Q: What does LAK + Boltzmann transport with a constant mean free path give for tetragonal LaRu2P2 (I4/mmm) (r2SCAN lattice parameters and atomic positions) (remark: the same calculation in r2SCAN missed its lab check)?
A: The ordinary R_H (B ∥ a, B → 0, 295 K) is 1.33 ×10⁻¹⁰ m³/C, the low-field ordinary Hall coefficient R_H at 295 K for B ∥ c is -3.59 ×10⁻¹⁰ m³/C and the orientationally averaged weak-field ordinary Hall coefficient at 295 K is -0.311 ×10⁻¹⁰ m³/C.

Task: estimate the HSE06 on r²SCAN geometries result for an H atom (of a hydroxyl; nearest O at 0.981 and 1.93 Å; its O has In at 2.23 Å (which has 6 O), Zn at 2.29 Å (4 O), In at 2.34 Å (6 O)) at interstitial H (charge -1; as a hydroxyl; nearest metals In at 2.6 Å, In at 2.7 Å, In at 2.7 Å, Zn at 2.8 Å and Ga at 2.9 Å) in amorphous mixed oxide of indium, gallium and zinc in the atomic proportions 5:1:6 (remark: such values missed their lab check, which had only other elements; a learned potential made the glass; metals trap two of the electrons, and in HSE06 such forms are almost never as stable as charge +1; includes a lasting rearrangement of the glass).
Answer: C_Q(²H) 0.250 MHz and asymmetry parameter of the nuclear quadrupole interaction 0.05

Q: What does r2SCAN meta-GGA give for a Zn atom (bonded to 4 O; 3.48 Å from the defect) at an O vacancy (charge +2; the missing O was bonded to 1 In, 2 Ga and 1 Zn; nearest metals Zn at 2.3 Å, In at 2.6 Å, Ga at 2.8 Å, Ga at 2.9 Å and Ga at 3.1 Å) in amorphous mixed oxide of indium, gallium and zinc in the atomic proportions 1:3:6 (remark: such values missed their lab check; a learned potential made the glass)?
A: The C_Q (e²qQ/h) of ⁶⁷Zn is 40.2 MHz and the asymmetry parameter of the nuclear quadrupole interaction is 0.45.

Q: What does optB86b-vdW on r²SCAN geometries give for Al solute in trigonal W2C (P-31m) (element-rich limits at μ_i = μ_i(pure element) or where a vacancy formation energy reaches zero, other compounds neglected) (remark: not checked against measurements)?
A: The W-rich equilibrium activation enthalpy of interstitial diffusion, with its most stable site as the zero of energy is 5.30 eV and the C-rich equilibrium activation enthalpy of interstitial diffusion, with its most stable site as the zero of energy is 5.38 eV.

Q: What does r²SCAN with semicore states give for a Zn atom (bonded to 4 O at 1.89 to 2.02 Å) in amorphous mixed oxide of indium, gallium and zinc in the atomic proportions 1:1:4 (quenched, defect-free, sample ID 4) (remark: such values missed their lab check; a learned potential made the glass)?
A: The C_Q (e²qQ/h) of ⁶⁷Zn is -14.2 MHz.

Q: What does HSE06 on r²SCAN geometries give for an O atom (bonded to 1 In, 1 Ga and 2 Zn; to 2 In, 1 Ga and 1 Zn without the defect; 2.17 Å from the defect) at an O vacancy holding one H (charge +1; as H on metal; the missing O was bonded to 2 In and 1 Zn; nearest metals In at 1.8 Å, Zn at 1.9 Å, In at 2.1 Å, In at 3.3 Å and Zn at 3.4 Å) in amorphous mixed oxide of indium, gallium and zinc in the atomic proportions 3:1:1 (remark: such values missed their lab check; a learned potential made the glass; includes a lasting rearrangement of the glass)?
A: The ¹⁷O quadrupolar coupling constant C_Q is -2.17 MHz.

Q: What does CCSD(T)//ωB97X-D3(BJ) give for the reaction of SiH2I2 with CH3OH to form SiH2IOCH3 and HI in the gas phase?
A: The heat of reaction ΔH at 298 K is -29.1 kJ/mol.

Task: estimate the HISS result for a Si dangling bond (backed by three Si, a model of the Pb1 centre) near the interface of Si4O5N2 on Si(001) (1.1 Å into the Si from interface 2) (remark: one site in one model; the same calculation in HSE06 failed its lab check).
Answer: ε(+1/0) − E_VBM, Si 0.22 eV

Q: What does r²SCAN+rVV10 give for orthorhombic Pca21 HfO2 in which La atoms clustered next to one another take 12.5% of the metal sites and 3.12% of the O atoms are removed to balance the charge (σ = 0, Hf28La4O62 supercell) (remark: the polar phase is strongly distorted)?
A: The mean static dielectric constant at fixed strain is 27.0, the clamped static relative permittivity along a (long axis) is 21.9, the strain-clamped static dielectric constant ε_bb is 30.4 and the static k value along the polar c axis at fixed strain is 28.5.

Q: What does r2SCAN meta-GGA give for the Au(Zn) defect in wurtzite ZnO (P63mc) (q = -1, Au displaced from the lattice site after relaxation)?
A: The smallest eigenvalue of the on-site force-constant matrix of Au is 4.6 eV/Å², the middle eigenvalue of the on-site force-constant matrix of Au is 7.6 eV/Å² and the on-site force constant of Au along the stiffest direction is 22.1 eV/Å².

Task: estimate the r²SCAN ΔSCF result for an In atom (neighbours O at 2.13, 2.14, 2.16 and 2.17 Å; H at 1.84 Å; nearest metal In at 3.17 Å; 1.84 Å from the defect) at an O vacancy holding two H (charge 0; as two H on metals; the missing O was bonded to 4 In; nearest metals In at 2.2 Å, In at 2.2 Å, In at 2.2 Å, In at 2.3 Å and In at 3.7 Å) in amorphous mixed oxide of indium, gallium and zinc in the atomic proportions 4:1:1 (remark: not checked against measurements; a learned potential made the glass; includes a lasting rearrangement of the glass).
Answer: E_B(In 3d) − ⟨E_B(In 3d, defect-free film)⟩ 0.32 eV

Q: What does ωB97X-D3(BJ) give for gaseous Pd(allyl)2⁺ (doublet, cation of: bis(allyl)palladium)?
A: The Hirshfeld charge of the palladium atom is 0.61 e, the Hirshfeld charge on each allyl ligand is 0.20 e, the Hirshfeld spin population on the Pd atom is 0.11 and the Hirshfeld spin population on each allyl ligand is 0.45.

Task: estimate the r²SCAN-D4/SMD//B3LYP-D4 with no outer waters result for the aqueous conversion of [Ga(H2PO4)(OH)(H2O)4]⁺ (octahedral, singlet, ligand bound by 1 phosphoryl O, protonated at phosphoryl O ×2) to [Ga(H2PO4)(OH)(H2O)3]⁺ (trigonal bipyramidal, singlet, ligand bound by 1 phosphoryl O, protonated at phosphoryl O ×2) (balanced by liquid water; ligand, in any protonation state: phosphate) (remark: not checked against measurements).
Answer: standard free energy change ΔG° at 25 °C 24.4 kJ/mol

Task: estimate the B2GP-PLYP-D3(BJ)//ωB97X-D3(BJ) result for the ionizing collision of an electron with a free MnO3Cl molecule producing MnO2Cl + O⁺ + 2e (remark: not checked against measurements; the double hybrid and the other functionals disagree; a ground state's spin is unsure; spin-contaminated).
Answer: thermodynamic threshold (T = 0 K) 20.19 eV

Q: What does ωB97M-V//PBE0-D3(BJ) give for the gas-phase reaction SbH2(SiH3) → SbH2 + SiH3?
A: The reaction enthalpy for bond cleavage at 298 K is 242.8 kJ/mol, the G(products) − G(reactants) at 298 K and 1 bar is 199 kJ/mol, the G(products) − G(reactants) at 500 K and 1 bar is 170 kJ/mol and the G(products) − G(reactants) at 700 K and 1 bar is 141 kJ/mol.

Task: estimate the r²SCAN+rVV10 result for one Ni atom on free-standing graphene with a single C vacancy, at 6% biaxial tension (where it lands).
Answer: Bader partial charge of nickel 0.63 e, Ni magnetic moment (Hirshfeld) 0.00 μB, total spin magnetic moment 0 μB and shortest Ni–C interatomic distance 1.83 angstrom

Task: estimate the PBEsol on HSE06 geometries result for an O vacancy with added 2 F (charge 0; 1.3 Å into the amorphous InGaZnO4 from the interface; nearest its centre are F at 1.1 Å, F at 1.3 Å and In at 2.3 Å) in a stack of a-SiO2-coated a-InGaZnO4 (remark: atoms' shifts narrowly missed their lab check; one small model of the interface).
Answer: defect-induced initial-state In 3d CLS of a single atom at 3.6 Å from the centre of the defect 0.15 eV, initial-state O 1s core-level shift (CLS) in binding energy due to the defect for a single atom at 3.7 Å from its centre (lower in value of 2 inequivalent sites there) -0.25 eV, initial-state O 1s BE shift due to the defect for the atom with the higher of 2 distinct values 3.7 Å from its center -0.18 eV, defect-induced initial-state Ga 2p CLS of a single atom at 3.7 Å from the centre of the defect -0.10 eV, defect-induced initial-state Zn 2p CLS of a single atom at 3.7 Å from the centre of the defect 0.02 eV and defect-induced initial-state O 1s CLS of a single atom at 4.3 Å from the centre of the defect -0.19 eV

Q: What does ωB97M-V/SMD//B3LYP-D4 give for TS2 (aqueous Si–Ge cleavage by HF2⁻, SiHF2-GeH3 cluster model of SiGe) (3 further explicit waters, etchant at 1 mol/L, associative path; at this point: Si-F forms and H transfer)?
A: The bond order (Wiberg) of the Si–Ge linkage to the departing fragment is 0.83, the IAO-derived charge of the silicon center is 1.43 e, the IAO charge on the leaving Ge is 0.09 e and the Wiberg bond index (WBI) for the incipient Si–F bond is 0.18.

Q: What does HSE06-D3(BJ)//r²SCAN+rVV10 give for an inhibitor layer of methanethiol (bound by MeSH + OH* → CH3S* + H2O) on OH-terminated amorphous HfO2 (6.7 OH nm⁻²) (1.19 nm² periodic slab model) (remark: r2SCAN+rVV10 missed its lab check on layers' densities and losses; one patch of a glass that a learned potential made)?
A: The incremental reaction energy per molecule from 0 to 0.8 molecules per nm² is -0.17 eV, the incremental reaction energy per molecule from 0.8 to 1.7 molecules per nm² is -0.09 eV, the incremental reaction energy per molecule from 1.7 to 2.5 molecules per nm² is -0.21 eV, the incremental reaction energy per molecule from 2.5 to 3.3 molecules per nm² is 0.06 eV and the incremental reaction energy per molecule from 3.3 to 4.2 molecules per nm² is 0.47 eV.

Q: What does PBEsol on HSE06 geometries give for Fe on Zr's site in monoclinic ZrO2 (P21/c) (charge +1, spin 5/2, about C1 symmetry, nucleus: O with 1 Fe at 1.87 Å and 2 Zr at 2.11 Å, 1.87 Å from the atom with the most spin) (remark: not a gapped ground state in this method)?
A: The a_iso(¹⁷O) is -2.44 MHz, the oxygen-17 anisotropic hyperfine constant b, defined by A∥ = a + 2b is 2.31 MHz, the e²qQ/h for ¹⁷O is -3.69 MHz and the atomic spin population (Voronoi partitioning) is 0.098 electrons.

Task: estimate the HSE06 on r²SCAN geometries result for an O atom (bonded to 3 In and 1 Zn; 3.94 Å from the defect) at interstitial H (charge +1; as a hydroxyl; nearest metals Zn at 2.5 Å, Zn at 2.5 Å, In at 2.8 Å, In at 2.9 Å and In at 3.1 Å) in amorphous ternary oxide containing indium and zinc in a mole ratio of 1 to 1 (remark: such values missed their lab check; a learned potential made the glass; the sign means little, as η is near 1).
Answer: ¹⁷O quadrupolar coupling constant C_Q -2.70 MHz

Q: What does r2SCAN meta-GGA give for the Al(Si)-N(Si) complex in c-Si (charge-state-specific ground-state geometry)?
A: The P_min (q = 0), lowest principal value of the elastic dipole tensor P_ij (P > 0 for expansion) is -13.6 eV, the median of the three elastic dipole tensor eigenvalues for the defect with charge 0 (positive when the crystal tends to expand) is -13.6 eV and the maximum eigenvalue of the elastic dipole tensor P_ij for q = 0 (positive = expansive) is -12.7 eV.

Q: What does ωB97M-V//ωB97X-D3(BJ) give for gaseous YCl2(C2H4) (name: dichloro(ethylene)yttrium) (remark: not checked against measurements)?
A: The adiabatic IP is 6.56 eV.

Task: estimate the PBE0-D3(BJ)//ωB97X-D3(BJ) result for the gas-phase dissociation GeEtCl2 → GeCl2 + C2H5 (remark: not checked against measurements).
Answer: 0 K bond dissociation energy 1.20 eV

Task: estimate the r²SCAN on r²SCAN+rVV10 geometries result for a surface In atom (bonded to 2 P, and to 2 O of the adsorbate; 0.2 Å below the adsorbate-free surface's top heavy atom) beside reacted O3 (split into 3 × O (on In and P)) on clean InP(110) surface (surface coverage 0.68 nm⁻²) (remark: other products may be lower).
Answer: ground-state q_Bader(In) 1.16 e and Bader charge of In with the core hole (hole charge included) 1.36 e

Q: What does HSE06 hybrid DFT give for Se-site H in free-standing 1T-SnSe2 single layer (remark: a carrier spreads over the cell; such sites, shapes and spins missed their lab check)?
A: The M_tot (spin only, q = 0) is 1 μB, the d(H–Sn) to the nearest neighbour at q = 0 is 1.76 angstrom and the atomic charge of H by Bader partitioning, total charge 0 is -0.38 e.

Q: What does ωB97M-V//ωB97X-D3(BJ) give for gaseous Fe(CO)2(NMe3) (name: dicarbonyl(trimethylamine)iron) (remark: not checked against measurements; the ion is at best metastable; spin-contaminated; a ground state's spin is unsure)?
A: The AEA is -0.06 eV.

Q: What does transition-state theory on optB88-vdW//r²SCAN+rVV10 (no better than guessing on published processes) give for the initial uptake of tricarbonyl(trimethylenemethane)ruthenium after the inhibitor trimethoxy(propyl)silane (100 Pa; a full layer wherever it stays) on pristine TiN(100) compared to amorphous Si3N4 bearing NH2 (4.3 nm⁻²) and NH (4.3 nm⁻²) (10 Pa precursor partial pressure) (remark: r2SCAN+rVV10 missed its lab check on sticking probabilities; first steps on ideal surfaces, not a film's selectivity; one patch of a glass that a learned potential made; the limits are for a further step that takes 1 s or no time; the slab has a lower form; this approach missed its lab check on selectivity)?
A: The lower end of the estimated range of log10 of the TiN(100) versus Si3N4 uptake-rate ratio at 150 °C is -11.3, the lower end of the estimated range of log10 of the TiN(100) versus Si3N4 uptake-rate ratio at 250 °C is 1.6, the lower end of the estimated range of log10 of the TiN(100) versus Si3N4 uptake-rate ratio at 350 °C is -0.8, the upper bound on log10(r_TiN(100)/r_Si3N4) at 150 °C is 6.5, the upper bound on log10(r_TiN(100)/r_Si3N4) at 250 °C is 11.2 and the upper bound on log10(r_TiN(100)/r_Si3N4) at 350 °C is 9.0.

Task: estimate the rev-vdW-DF2 result for the reaction NbBr2* → NbBr* + Br* on Si-terminated NbSi2(10-12) (remark: this method puts whole depositions too far uphill; the surface itself rearranges).
Answer: ΔE_r (each adsorbed species calculated separately) -0.02 eV

Q: What does HISS give for a near-interface interstitial H atom in the pseudomorphic Al0.25Ga0.75N-on-GaN(0001) stack (2.7 Å into the GaN from interface 1, the Ga face, (0001), of GaN against Al0.25Ga0.75N, bonded to 1 Ga + 1 N at charge +1, bonded to 3 Ga at charge -1) (remark: one site in one model; one charge is only metastable; the same calculation in HSE06 missed its lab check)?
A: The E_t − E_v (+1/0), GaN is 4.26 eV.

Task: estimate the RPBE//r²SCAN+rVV10 result for the etch step (*O)SiF3 + HCOOH(g) → *OH + SiF3(OCHO)(g) (HCOOH breaking the last Si-O back bond; once the site has reacted with 2 HF) on amorphous SiO2 surface with a coverage of 4.1 OH/nm² (Si site, reactant r(Si-F) = 1.56, 1.57, 1.57 Å and r(Si-O) = 1.60 Å, rupture of the 1.60 Å bond, A_cell = 1.45 nm²) (remark: r2SCAN+rVV10 missed its lab check on barriers; a higher saddle may lie on the way; one patch of a glass that a learned potential made; one site of one small amorphous model; the saddle covers only a later part of the step; the surface is metastable, as it has a lower form).
Answer: activation energy E_a with respect to the adsorbed reactant state 0.77 eV and energy of the transition state with respect to the infinitely separated reactants 0.86 eV

Q: What does r²SCAN+rVV10//rev-vdW-DF2 give for the reaction Ti(CH3NCH2)(N(CH3)2)* → Ti(N(CH3)2)* + CH3NCH2* on Si-terminated TiSi(210) (axes b < c < a) (remark: the same calculation in rev-vdW-DF2 missed its lab check; the saddle has no imaginary mode on a rigid slab)?
A: The E_TS − E_IS, with the adsorbed reactant as initial state is 1.42 eV.